DFT results

[r2SCAN+rVV10] ordered W₀.₂₅Mo₀.₇₅O₃ (#6), (001) in-plane biaxial strain of +0.5%: hole mass (harmonic mean over directions) = 1.758 m_e
[mBJ] SbPbAsO₆ (#149): hole mass (harmonic mean over directions) = 0.727 m_e
[DFT-LDA] Ba₃In₂O₅F₂ (#139): hole mass (harmonic mean over directions) = 0.782 m_e
[DFT (PBEsol)] ordered In₀.₅Al₁.₅O₃ (#8): hole mass (harmonic mean over directions) = 5.309 m_e